First-principles data

orthorhombic La₂Mg₄RuAg (Amm2, orthorhombic) by DFT (r2SCAN) → ħω_ph at 50% of cumulative ρ(77 K) 8.4 meV
tetragonal Y₅Al₃C₄ (P4/mbm, tetragonal) by DFT (r2SCAN) → ħω_ph at 50% of cumulative ρ(77 K) 18 meV
rhombohedral Pd₃S₈ (R3̄, rhombohedral) by DFT (r2SCAN) → ħω_ph at 50% of cumulative ρ(77 K) 14 meV
L12 TaIr3 (Pm-3m) by PBEsol + spin-orbit coupling → ħω_ph at 50% of cumulative ρ(77 K) 19 meV
MgZn2-type CaCd₂ by DFT (r2SCAN) → ħω_ph at 50% of cumulative ρ(77 K) 9.8 meV
tetragonal BaNi₂P₂ (I4/mmm, tetragonal) by DFT (r2SCAN) → ħω_ph at 50% of cumulative ρ(77 K) 12 meV
L10 AgAu by PBEsol + spin-orbit coupling → ħω_ph at 50% of cumulative ρ(77 K) 10 meV
hexagonal Y₃Mg₃PdGe₂ (P6̄2m, hexagonal) by DFT (r2SCAN) → ħω_ph at 50% of cumulative ρ(77 K) 15 meV